Simulation summary

cadmium selenide (CdSe) (P63mc, No. 186), wurtzite structure, in shear on (0001) along [2-1-10], other stresses relaxed; RPBE (remark: not checked against measurements); engineering shear strain γ_m corresponding to the stress maximum: 31.5 %
tungsten (W) (Pm-3n, No. 223), A15 structure, in shear on (001) along [010], other stresses relaxed; GGA-PBEsol (remark: not checked against measurements); engineering shear strain γ_m corresponding to the stress maximum: 35 %
Al3Ir (P63/mmc, No. 194), Na3As-type structure, in shear on (01-10) along [2-1-10], other stresses relaxed; GGA-PBEsol (remark: not checked against measurements; the crystal gives way abruptly); engineering shear strain γ_m corresponding to the stress maximum: 19.7 %
scandium trialuminide (Al3Sc) (Pm-3m, No. 221), L12 structure, in shear on (110) along [001], other stresses relaxed; RPBE (remark: not checked against measurements; in r2SCAN an instability sets in before the peak); engineering shear strain γ_m corresponding to the stress maximum: 35 %